Sc2SnSe4 (C2/m)
functional: HISS
calculated band gap: 0.86 eV

Ag₄Au₃ (Immm, no. 71)
functional: HSEsol
calculated band gap: 0.00 eV